DFT results

orthorhombic PrNiIn₄ in No. 63 / r2SCAN+rVV10 / calculated density: 8.20 g/cm3 / energy relative to competing phases: -6 meV per atom / density of states at the Fermi level: 0.36 per eV per atom